With r²SCAN, we obtain for TaMnCo2 in Fm-3m an average formation energy E_f for a vacancy set of 2.29 eV. With r2SCAN+rVV10, we obtain for Sr4Th8Sn3Bi4Sb5 in P63mc, #186 an average formation energy E_f for a vacancy set of 2.84 eV. With r²SCAN, we obtain for SrRu2Ge2 in I4/mmm, #139 an average formation energy E_f for a vacancy set of 2.41 eV. Calculations on ThZrBe2Si2 in P-3m1, #164 with r²SCAN yield an average formation energy E_f for a vacancy set of 2.66 eV. With r²SCAN, we obtain for Hf2ZrGe3 in Pnma, #62 an average formation energy E_f for a vacancy set of 1.72 eV. With r²SCAN, we obtain for MnFeGa2 in P4/mmm, #123 an average formation energy E_f for a vacancy set of 1.16 eV. With r²SCAN, we obtain for V6CrIr in I4/mmm an average formation energy E_f for a vacancy set of 2.80 eV. Calculations on La4MgSi4 in Pnma, #62 with r²SCAN yield an average formation energy E_f for a vacancy set of 1.59 eV. Calculations on Lu2Hf3Si4 in Pnma with r²SCAN yield an average formation energy E_f for a vacancy set of 2.26 eV. With r²SCAN, we obtain for YThGe2 in Cmcm an average formation energy E_f for a vacancy set of 2.43 eV. Calculations on ScCoSi in Pnma, #62 with r²SCAN yield an average formation energy E_f for a vacancy set of 2.43 eV. With r²SCAN, we obtain for Ni13Si3 in Im-3m, #229 an average formation energy E_f for a vacancy set of 1.22 eV. With r2SCAN+rVV10, we obtain for YZrGe2 in Pmn21, #31 an average formation energy E_f for a vacancy set of 1.99 eV. With r²SCAN, we obtain for Zr5ZnSn3 in Pnma, #62 an average formation energy E_f for a vacancy set of 1.99 eV. With r²SCAN, we obtain for CaHf4Ge4 in P21/c an average formation energy E_f for a vacancy set of 1.61 eV. With r²SCAN, we obtain for ScHf in P-6m2, #187 an average formation energy E_f for a vacancy set of 2.50 eV.